DFT results

## AuLa3N(010) surface in No. 62
r2SCAN results
surface energy per unit area: 0.86 J m-2

## Ce3Ag4Sn4 in Immm, (121) surface
r2SCAN results
surface energy per unit area: 0.90 J m-2

## LaHSiO3 in P-62c, (10-12) surface
r2SCAN results
surface energy per unit area: 1.13 J m-2

## BiSn2Sr5(102) surface in No. 140
PBEsol results
surface energy per unit area: 0.61 J m-2

## NbSn2 in P6222, (11-21) surface
r2SCAN results
surface energy per unit area: 1.06 J m-2

## Fe11Si5(321) surface in No. 221
r2SCAN results
surface energy per unit area: 2.11 J m-2

## Ta2V3Ge in P63/mmc, (11-20) surface
r2SCAN results
surface energy per unit area: 2.47 J m-2

## beta-O4TeV(010) surface
r2SCAN results
surface energy per unit area: 0.42 J m-2

## BaCaF7Fe(101) surface in No. 14
r2SCAN+U results
surface energy per unit area: 0.52 J m-2

## Cu2GaPt(110) surface in No. 123
r2SCAN results
surface energy per unit area: 1.48 J m-2

## H48LiMn8Na7Sr8(1-10) surface in No. 8
r2SCAN results
remark: may be polar
surface energy per unit area: 0.40 J m-2

## Al7O48WY24(-111) surface in No. 1
r2SCAN results
surface energy per unit area: 1.09 J m-2

## ε-FeSi in P213, (210) surface
r2SCAN results
surface energy per unit area: 2.30 J m-2

## CdSeTe4Zn4(100) surface in No. 44
r2SCAN+rVV10 results
surface energy per unit area: 0.44 J m-2

## PdTe(112) surface in No. 84
r2SCAN+rVV10 results
surface energy per unit area: 0.73 J m-2

## Ge3N2Th4(20-3) surface in No. 12
r2SCAN+rVV10 results
surface energy per unit area: 1.14 J m-2

## Na4S8Sn3(010) surface in No. 15
r2SCAN results
surface energy per unit area: 0.32 J m-2

## Au3CaPd2(21-31) surface in No. 191
r2SCAN results
surface energy per unit area: 1.10 J m-2

## D0a Ni3Ta(201) surface, NSP calculation
r2SCAN results
surface energy per unit area: 2.69 J m-2

## ordered Hg0.8Cd0.2Se(001) surface in No. 119
r2SCAN results
surface energy per unit area: 0.15 J m-2

## NaLi6Au5 in Immm, (011) surface
r2SCAN results
surface energy per unit area: 0.58 J m-2

## LaN4PZn2(10-10) surface in No. 152
r2SCAN results
surface energy per unit area: 1.57 J m-2

## β-P4S5(001) surface
r2SCAN+rVV10 results
surface energy per unit area: 0.17 J m-2

## LaNi6Ge4 in P-6m2, (10-11) surface, no spin
r2SCAN results
surface energy per unit area: 1.36 J m-2